First-principles data

r2SCAN meta-GGA gives W_Si at the Si core of the vacancy-type Frank partial dislocation in SiC (#186) (4H polytype, b = 1/4[0001], line direction ⟨11-20⟩, fault plane (0001), lowest-energy core found, one defect every 12.3 Å along the line) (remark: this method missed its lab check in Si) a binding energy to the dislocation (positive = attractive) at a Fermi level 0.57 eV above the VBM of 1.34 eV and a binding energy to the dislocation (positive = attractive) at a Fermi level 1.74 eV above the VBM of 2.06 eV.